{"formula": "GaAlCu2Ir2Zr2", "sg": "P-4m2", "xc": "MACE-MPA-0 (machine-learned potential)", "remark": "doubtful: this method may have relaxed the cell to another structure than the given one", "mixing enthalpy with respect to F-43m ZrIrCuAl and F-43m ZrIrCuGa [meV atom⁻¹]": -5.713}
{"formula": "Ru3Nb", "case": "(0001) film, ca. 9 Å thick, outermost ruthenium exchanged for platinum", "xc": "rev-vdW-DF2", "work function Φ [eV]": 5.45}
{"formula": "AuPd3Lu", "sg": "Cm", "xc": "HSE06", "remark": "doubtful: it includes the strain energy of another functional's geometry", "mixing enthalpy with respect to I4/m LuPd4 and I4/m LuAu4 [meV atom⁻¹]": -14.16}
{"formula": "NiNb2Ge2", "sg": "C2/m", "case": "(100)-oriented surface, t_film = 17.1 Å", "xc": "r²SCAN+rVV10", "remark": "doubtful: it includes the strain energy of another functional's geometry", "surface energy σ [J/m^2]": 2.18}
{"formula": "Nb8Ti2Ge3Si3", "sg": "P1", "case": "neutral Ge-on-Nb antisite (site 2 of 4), supercell size: 32 atoms", "xc": "r²SCAN", "average outward displacement of the defect's nearest neighbors [angstrom]": 0.024, "maximum host-atom displacement Δr_max [angstrom]": 0.199}
{"formula": "Ga8Al3", "sg": "C2/m", "case": "neutral Al vacancy (next to 1 Al and 11 Ga), 44-atom cell, Ga-rich", "xc": "PBEsol", "remark": "doubtful", "formation energy E_f [eV]": 0.13}
{"formula": "Ca2NBr", "sg": "R-3m", "case": "(11-20) surface, 7.3 Å film", "xc": "HSE06@PBE", "calculated bandgap energy [eV]": 2.09}
{"formula": "MnMgO2", "sg": "P2_1/m", "case": "neutral interstitial O, supercell size: 32 atoms", "xc": "r²SCAN+rVV10", "total spin magnetic moment of the cell [Bohr magnetons]": 0.000, "largest local magnetic moment (spin contribution) [Bohr magnetons]": 4.464}
{"formula": "TiSi2", "sg": "P3212", "case": "Ga substituting for Ti, 1 in 9", "xc": "PBEsol", "D(E) averaged from about 0.4 eV below to about 0.4 eV above EF [states/eV per atom]": 0.397}
{"formula": "LaScNiP2", "sg": "P63mc", "case": "(10-10) surface, 3.5 Å film", "xc": "r²SCAN+rVV10", "E_vac − E_CBM [eV]": 2.61}
{"formula": "InSeS", "sg": "P2_1/c", "case": "neutral Se vacancy, 24-atom supercell, referenced to the pure elements", "xc": "HSE06", "remark": "doubtful: it includes the strain energy of another functional's geometry", "formation energy E_f [eV]": 0.95}
{"formula": "Sr2CdPAs", "sg": "Cmc21", "xc": "BEEF-vdW", "me* [m₀]": 0.14}
{"formula": "SrAu3", "sg": "R-3m", "case": "(11-20) surface, 11.7 Å film", "xc": "HISS", "remark": "doubtful: it includes the strain energy of another functional's geometry", "surface energy σ [J/m^2]": 0.77}
{"formula": "CsRb3K2As2", "sg": "P3m1", "case": "Sr substituting for Cs, 1 in 4", "xc": "PBEsol", "D(E) averaged from about 0.4 eV below to about 0.4 eV above EF [states/eV per atom]": 0.182}
{"formula": "Sn2ScLa9", "sg": "P4/mmm", "case": "Al substitutional on Sn, sublattice concentration 1/4", "xc": "r²SCAN", "lattice parameter a [angstrom]": 5.052, "unit-cell parameter c [angstrom]": 15.32, "avg. dopant–NN distance (12 neighbors) [angstrom]": 3.550, "ΔV/V (per-atom volumes) [%]": -0.575}
{"formula": "NpH2", "sg": "Fm-3m", "case": "Ti substitutional on Np, sublattice concentration 1/8", "xc": "PBEsol", "remark": "not the ground state", "lattice parameter a [angstrom]": 5.046, "avg. dopant–NN distance (8 neighbors) [angstrom]": 1.970, "ΔV/V (per-atom volumes) [%]": -5.449}
{"formula": "Al4TaTi", "sg": "Cmcm", "case": "(010)-oriented surface, t_film = 18.2 Å", "xc": "SCAN+rVV10", "remark": "doubtful: it includes the strain energy of another functional's geometry", "surface energy σ [J/m^2]": 2.07}
{"formula": "NbZr2Te6", "sg": "C2/m", "case": "sheet, 2L", "xc": "r²SCAN", "work function Φ [eV]": 4.83}
{"formula": "Mn3MoCrV", "sg": "I4/mmm", "xc": "r²SCAN", "remark": "doubtful", "E_f [eV atom⁻¹]": 0.17}
{"formula": "CuNi4Sc", "sg": "F-43m", "case": "neutral Sc-on-Cu antisite, supercell size: 24 atoms", "xc": "r²SCAN+rVV10", "D(E) averaged from about 0.4 eV below to about 0.4 eV above EF [states/eV per atom]": 0.798}
{"formula": "Pt6MoCr", "sg": "P-6m2", "xc": "LDA (VWN)", "D(E) averaged from about 0.4 eV below to about 0.4 eV above EF [states/eV per atom]": 1.127, "spin polarization near the Fermi level [%]": 30.43, "largest local magnetic moment (spin contribution) [Bohr magnetons]": 2.695}
{"formula": "Co2NbMg", "case": "(110) film, ca. 11 Å thick, outermost magnesium exchanged for silver", "xc": "LDA", "work function Φ [eV]": 4.90}
{"formula": "Ti3Zr2Si4", "sg": "P2_1/c", "case": "(010)-oriented surface, t_film = 6.8 Å", "xc": "TM", "D(E) averaged from about 0.2 eV below to about 0.2 eV above EF [states/eV per atom]": 0.911}
{"formula": "ZrNbCu2Si4", "sg": "P4mm", "xc": "HISS", "D(E) averaged from about 0.4 eV below to about 0.4 eV above EF [states/eV per atom]": 0.150}
{"formula": "ZnRu3Si2", "sg": "P4/mmm", "xc": "r²SCAN", "lattice parameter a [angstrom]": 2.917, "unit-cell parameter c [angstrom]": 8.983, "theoretical density [g/cc]": 9.227, "mean nearest-neighbour (NN) spacing [angstrom]": 2.497, "smallest interatomic separation [angstrom]": 2.442}
{"formula": "CdPb2S2Se", "sg": "P1", "case": "(010)-oriented surface, t_film = 4.2 Å", "xc": "PBEsol", "E_vac − E_CBM [eV]": 3.49}
{"formula": "TiRu3Al2", "case": "(010) film, about 13 Å thick ({110} on the underlying cubic axes), with Ag for the outermost Al", "xc": "PBEsol", "work function Φ [eV]": 4.81}
{"formula": "Cu2Ir3", "sg": "R-3m", "case": "(10-11)-oriented surface, t_film = 9.2 Å", "xc": "BLYP", "remark": "doubtful: it includes the strain energy of another functional's geometry", "surface energy σ [J/m^2]": 1.95}
{"formula": "CdZn4S2Te3", "sg": "Cm", "case": "(010) surface, 6.2 Å film", "xc": "HISS", "ionization energy [eV]": 6.33}
{"formula": "Ca2AsH", "sg": "P4/nmm", "case": "(100) surface, 8.7 Å film", "xc": "N12", "ionization energy [eV]": 2.61}
{"formula": "NiCu3", "sg": "P4/mmm", "case": "(110) surface, 3.5 Å film", "xc": "PBEsol", "remark": "doubtful", "D(E) averaged from about 0.2 eV below to about 0.2 eV above EF [states/eV per atom]": 1.020}
{"formula": "SiBiTe3", "sg": "P-31m", "xc": "LDA", "cell volume per atom [A^3/atom]": 31.9}